Calculated properties

## tetragonal Zn2Ni3Fe in P4/mmm
DFT (r2SCAN) results
number of electrons in occupied 3d states per Fe atom: 6.6
EF-referenced center of mass of the occupied Fe 3d partial DOS: -3.32 eV
number of electrons in occupied 3d states per Ni atom: 9.0
EF-referenced center of mass of the occupied Ni 3d partial DOS: -2.02 eV
number of electrons in occupied 3d states per Zn atom: 10
EF-referenced center of mass of the occupied Zn 3d partial DOS: -7.49 eV

## tetragonal AlZn2Ta in P4/mmm
DFT (r2SCAN) results
number of electrons in occupied 5d states per Ta atom: 4.9
EF-referenced center of mass of the occupied Ta 5d partial DOS: -2.48 eV
number of electrons in occupied 3d states per Zn atom: 9.9
EF-referenced center of mass of the occupied Zn 3d partial DOS: -7.81 eV
number of electrons in occupied 3p states per Al atom: 2.8
EF-referenced center of mass of the occupied Al 3p partial DOS: -4.14 eV